Computed values

LAK on r2SCAN geometries predicts that an O atom (bonded to 2 In and 2 Zn; 3.58 Å from the defect) at interstitial H (charge -1; as a hydroxyl; nearest metals Zn at 2.5 Å, In at 2.6 Å, Zn at 2.6 Å, In at 3.0 Å and Zn at 3.0 Å) in amorphous InGaZnO4 of low density (4.75 g/cm³) (remark: such values missed their lab check; a learned potential made the glass; it may ionize in a larger cell; metals trap two of the electrons, and in HSE06 such forms are almost never as stable as charge +1) has an oxygen-17 quadrupolar coupling C_Q of 2.90 MHz.